| compound | system | functional | remark | stable charge with the Fermi level at the VBM of amorphous ZrO2 [e] | stable charge with the Fermi level at the CBM of amorphous ZrO2 [e] |
|---|---|---|---|---|---|
| oxygen interstitial near the heterointerface of an amorphous ZrO2 film on amorphous Al2O3 | 2.7 Å into the amorphous Al2O3 from interface 1, bonded to 1 Al + 1 O at charge +2, bonded to 2 Al + 1 Zr at charge -2 | HSE06 | one site in one model; shallow levels aren't counted; its depth differs with its charge | 2 | -2 |